Computed values

Formula & Case & Functional & Remark & d_min(Cl_ads-Au_surf) [Å] \\
\hline
Cl(ads) on bare Au(111), atomic adsorption & surface concentration 0.86E14 cm-2 & vdW-DF2 & the real surface's reconstruction is left out & 2.73 \\